Simulation summary

β-phase Si<sub>3</sub>N<sub>4</sub>(10-10) with surface group densities of 4.5 nm⁻² (NH<sub>2</sub>) and 4.5 nm⁻² (NH), reaction NH2* + HCOOH → O2CH* + NH3 (surface group's replacement), 1.32 nm² surface cell by transition-state theory on ωB97M-V//r2SCAN+rVV10 with a CCSD(T) cluster correction (remark: not checked against measurements; a barrierless path may exist) => log10(k/s⁻¹) from the adsorbed state at 300 °C 2.7, log10(k/s⁻¹) from the adsorbed state at 400 °C 4.1
orthorhombic disilicon dinitride oxide (Si<sub>2</sub>N<sub>2</sub>O) (Cmc2<sub>1</sub>), N–N defect pair (N<sub>O</sub>–N<sub>O</sub>), charge 0, atom: N with 1 N at 1.57 Å and 2 Si at 1.75 to 1.76 Å, part of the defect by HSE06 ΔSCF on r2SCAN geometries (remark: such values missed their lab check) => N 1s BE shift vs. pristine crystal 0.68 eV
gas-phase dissociation ZrF4(AsH3)⁺ (in loosely held pieces) → ZrF4 + AsH3⁺ by ωB97M-V//ωB97X-D3(BJ) (remark: not checked against measurements) => dissociation energy (T = 0 K) 0.45 eV
Si(100)-(2×1) passivated with one F per dimer atom (two per dimer), etch step (*Ge)SiF3 + *Ge-F → *Ge + *Ge + SiF4(g) (SiF4 leaving, with a neighbour's F; once the site has reacted with 2 F2; Ge in place of two of the site's Si neighbours), 1.18 nm² surface cell by RPBE//r2SCAN+rVV10 (remark: r2SCAN+rVV10 missed its lab check on desorption) => E<sub>rxn</sub> to the isolated products -1.47 eV, desorption energy of the product molecule -0.26 eV
hexagonal gallium mononitride (GaN) (P6<sub>3</sub>mc), wurtzite, uniaxial tension along [2-1-13], all other stress components relaxed by RPBE => tensile Cauchy stress σ at a strain of 15% 27.8 GPa, tensile Cauchy stress σ at a strain of 17.5% 29.5 GPa, tensile Cauchy stress σ at a strain of 18.2% 29.4 GPa, tensile Cauchy stress σ at a strain of 18.8% 29.3 GPa, tensile Cauchy stress σ at a strain of 19.4% 28.7 GPa, tensile Cauchy stress σ at a strain of 20% 26.4 GPa
Pbcn HfO<sub>2</sub> (110) slab in vacuum (2 cation layers), hkl relative to a 4.9 Å × 5.7 Å × 5.2 Å cell, unpassivated by r2SCAN+rVV10 (remark: not checked against measurements) => ECoN in cation layer 1 from the surface (mean of both sides) 5.3
bare Ru(0001) surface, reaction Ru(cymene)(chd) → C16H21Ru* + H* (by C-H scission; Ru(cymene)(chd) = (1,3-cyclohexadiene)(p-cymene)ruthenium) at a full inhibitor layer of acetylacetone (enol) (bound by Hacac → C5H7O2* + ½ H2; 2.5 per nm²), less one molecule per cell,, 1.57 nm² supercell by rev-vdW-DF2//r2SCAN+rVV10 (remark: not checked against measurements; a spectator ligand has slipped on or left its metal; other bonds change too) => energy change of reaction from isolated reactants to adsorbed products -0.49 eV
reaction MoCp(CO)2(NO)* → Mo(CO)2(NO)* + (Cp)* on Mo(110) precovered with 11.4 H per nm², surface cell area 1.75 nm² by r2SCAN+rVV10//rev-vdW-DF2 (remark: the same calculation in rev-vdW-DF2 missed its lab check on clean surfaces' barriers; DFT didn't follow the whole path) => transition-state energy relative to the gas-phase reactant -1.36 eV